At the r2SCAN with spin–orbit coupling + Boltzmann transport with a constant mean free path level, orthorhombic SrPdTl2 (Cmcm) (structure optimized with r2SCAN, axes chosen so that b > c > a) (remark: not checked against measurements) shows a three-axis-averaged transverse orbital Δρ/ρ(0) at Bℓ = 100 T nm (ℓ the mean free path) of 2.7 %, a three-axis-averaged transverse orbital Δρ/ρ(0) at Bℓ = 1000 T nm (ℓ the mean free path) of 80 %, a longitudinal orbital magnetoresistance Δρ/ρ at Bℓ = 100 T nm, averaged over three axes of 0.76 % and a longitudinal orbital magnetoresistance Δρ/ρ at Bℓ = 1000 T nm, averaged over three axes of 13 %. At the PBEsol ΔSCF on r2SCAN+rVV10 geometries level, a C atom (bonded to 3 H and Si; one of 3 alike) of intact adsorbed SiMe3(OMe) on bare Ru(0001) slab (at a coverage of 0.99/nm²) (remark: not checked against measurements; the hole is probably overscreened in this small cell; a charge-transfer final state, so the main line may lie higher) shows a core-level C 1s binding-energy shift (relative to C bonded to 3 H and Si in gaseous SiMe3(OMe), after adding the adsorbate-free surface's work function) of 0.36 eV. At the RPBE//rev-vdW-DF2 level, the CHC adlayer on the Si/Ti-terminated C54-TiSi2(131) surface (a < b < c) (simulation cell of 1.11 nm² in the surface plane) (remark: not checked against measurements; the surface itself rearranges) shows a mean reaction energy per adsorbate for forming the adlayer from CH4(g) and H2(g), at 6.3 nm⁻² of 3.72 eV, a mean reaction energy per adsorbate for forming the adlayer from CH4(g) and H2(g), at 8.1 nm⁻² of 3.95 eV and a mean reaction energy per adsorbate for forming the adlayer from CH4(g) and H2(g), at 9.0 nm⁻² of 4.10 eV. According to ωB97M-V//r2SCAN+rVV10, the reaction Ga* + F* + SiI4(g) → GaI* + SiFI3(g) at a top Ga atom (originally bonded to 5 F) on five-coordinate site of GaF3(01-12) (lateral cell area of 2.01 nm²) (remark: not checked against measurements; a state may be metastable) has a ΔE of ligand uptake of -0.94 eV.